Simulation summary

crystal & space group & case & method & remark & result \\
\hline
alpha-Al$_{2}$O$_{3}$ & - & Zr–C defect pair (Zr$_{Al}$–C$_{O}$), charge 0, spin 1/2, about C1 symmetry, nucleus: O with 4 Al at 1.86 to 1.97 Å, 2.63 Å from the atom with the most spin & hybrid DFT (HSE06) & - & isotropic ¹⁷O hyperfine coupling a -23.1 MHz; axial ¹⁷O hyperfine coupling b (A∥ = a + 2b) -5.24 MHz; quadrupole coupling eQVzz/h of ¹⁷O 2.16 MHz; field-gradient asymmetry η 0.40; net spin on the atom (in its Voronoi cell) 0.034 electrons; net s spin on the atom (in its PAW sphere) 0.003 electrons \\
baddeleyite-type HfO$_{2}$ & - & W–Sn defect pair (W$_{Hf}$–Sn$_{Hf}$), charge +1, spin 1/2, about C1 symmetry, nucleus: O with 1 W at 1.93 Å and 2 Hf at 2.17 Å, 1.93 Å from the atom with the most spin & r2SCAN on HSE06 geometries & in a test radical the isotropic part was over 25% off the all-electron value & isotropic ¹⁷O hyperfine coupling a -0.50 MHz; axial ¹⁷O hyperfine coupling b (A∥ = a + 2b) -5.87 MHz \\
monoclinic O$_{2}$Zr & - & F–Al defect pair (F$_{i}$–Al$_{Zr}$), charge -1, spin 1/2, about C1 symmetry, nucleus: O with 1 O at 2.07 Å and 3 Zr at 2.09 to 2.18 Å, 2.07 Å from the atom with the most spin & PBEsol on HSE06 geometries & this charge is never the stable one & isotropic ¹⁷O hyperfine coupling a -35.4 MHz; axial ¹⁷O hyperfine coupling b (A∥ = a + 2b) -57.3 MHz; quadrupole coupling eQVzz/h of ¹⁷O -4.00 MHz; net spin on the atom (in its Voronoi cell) 0.358 electrons \\
HfO$_{4}$Zr & Pc, monoclinic & Sr–Sc defect pair (Sr$_{Hf}$–Sc$_{Hf}$), polar orthorhombic phase, Hf and Zr in alternate (001) planes, charge 0, spin 1/2, about C1 symmetry, nucleus: O with 1 O at 2.08 Å, 1 Hf at 2.10 Å, 1 Zr at 2.12 Å and 1 Sr at 2.32 Å, with the most spin & DD-PBE0 on HSE06 geometries & a lower, rearranged state exists & isotropic ¹⁷O hyperfine coupling a -52.8 MHz; axial ¹⁷O hyperfine coupling b (A∥ = a + 2b) -96.0 MHz; quadrupole coupling eQVzz/h of ¹⁷O -9.80 MHz; net spin on the atom (in its Voronoi cell) 0.595 electrons \\